DFT results

r²SCAN+rVV10 run on monoclinic NaGeSbO5 (#15), (100) surface plane finished: ionization energy = 6.90 eV
r²SCAN, with faces that a learned potential relaxed and DFT didn't run on tetragonal Ti3BiTe (#129) finished: 5 nm particle formation energy from slabs optimized with a machine learning potential rather than DFT = -0.241 eV atom⁻¹
r2SCAN meta-GGA run on DyAl (Pm-3m), (111) surface finished: E_vac − E_F = 3.68 eV
r2SCAN meta-GGA run on Co5Al4Si (P4/mmm), (110) surface finished: E_vac − E_F = 4.97 eV
HSE06 hybrid DFT run on Ga7BN8 (Cm) finished: calculated band gap in the presence of spin-orbit coupling = 3.39 eV
r2SCAN meta-GGA run on triclinic Pd13Se2 (#2) finished: elongation of the equilibrium crystal shape = 1.06, flatness of the equilibrium crystal shape = 1.177, proportion of the equilibrium particle surface occupied by the dominant facet type = 25 %, area-averaged γ of the equilibrium crystal shape (ECS) = 1.11 J/m², energy of formation for a particle 5 nanometres in size = 0.062 eV atom⁻¹, degree of sphericity of the equilibrium crystal habit = 0.93
r²SCAN+rVV10 run on cubic In8As7P (#216), B interstitial defect (B_i) (remark: with the framework broken) finished: E_bind (single B interstitial) = -3.82 eV
r²SCAN+rVV10 run on orthorhombic Ba2CdSe3 (#62), (001) surface plane finished: surface energy γ = 0.53 J/m²
r2SCAN meta-GGA run on triclinic Bi4Ta2O11 (#2) finished: G = 48 GPa, elastic modulus = 122 GPa
r2SCAN meta-GGA run on orthorhombic Hf2Ni3Al5 (#36), (131) surface plane, spin-restricted finished: surface energy γ = 2.12 J/m²
DFT (PBEsol) run on triclinic La8V7WO32 (#1), (011) surface plane (remark: may be polar) finished: surface energy γ = 0.50 J/m²
HSE06 hybrid DFT run on Na6U2Mo4O21 (P-1) finished: calculated band-gap energy = 4.09 eV
r2SCAN meta-GGA run on orthorhombic TiAlGe (#63) finished: bulk modulus B = 118 GPa
r2SCAN meta-GGA run on Fe4Pt5Zn (C2/m) finished: bulk modulus B = 207 GPa
r2SCAN meta-GGA run on Cs2SiS3 (C2/m) finished: interband spacing to the next-higher band at the electron band edge = 0.52 eV, smallest energy separation to the next band among states near the valence band maximum = 0.00 eV, effective hole mass m_h* along the direction of smallest mass = 5.09 m0, maximum eigenvalue of the hole effective-mass tensor = 28.21 m0, absolute VBM offset between spin channels = 0.00 eV, VB1–VB2 splitting at the VBM = 0.18 eV
r2SCAN meta-GGA run on Mg2Ag5Al (P4/mmm) finished: bulk modulus B = 90 GPa